Calculated properties

PET-OMAD-S (machine-learned potential) predicts that rhombohedral Ga7P4As3 (R3m) has a lowest optical phonon at the zone centre (negative if imaginary) of 36.55 cm⁻¹.
r2SCAN meta-GGA predicts that tetragonal TaSb2N3 (P4/mmm) has a lowest optical phonon at the zone centre (negative if imaginary) of -188.9 cm⁻¹.